Formula; Space group; Case; Method; Result
orthorhombic Li3NbS2Te2; Cmm2; -; PET-OMat-S (machine-learned potential); volume 26.7 Å³ per atom
ZrWO5; Pmm2; -; PBEsol; computed minimum vertical band gap 1.803 eV
monoclinic IrPdSi2; P21/m; -; rVV10; electronic DOS in a window of about ±0.2 eV centered on the Fermi energy 0.237 states/eV per atom
rhombohedral Li4TaBiV2O12; R3; +2.4% biaxial strain in the (0001) plane; PBEsol; volume 10.5 Å³ per atom
orthorhombic Hg2Cd2SeSTe2; Pmm2; -; Stillinger-Weber (force field); volume 29.9 Å³ per atom
tetragonal AgGa2; I4/mmm; -; PET-MAD-S 1.6 (machine-learned potential); volume 17.3 Å³ per atom
orthorhombic GaAl2BN4; Ama2; -; PET-OMat-S (machine-learned potential); formation enthalpy -1.00 eV/atom
tetragonal NbAlN; P4/nmm; -; PBE; "crystallographic density Dx 5.613 g cm⁻³; average nearest-neighbor distance 2.289 Å; lattice parameter a 2.967 Å; cell length c 8.998 Å; ⟨dNN⟩ (Nb site, 5-fold coordination) 2.177 Å"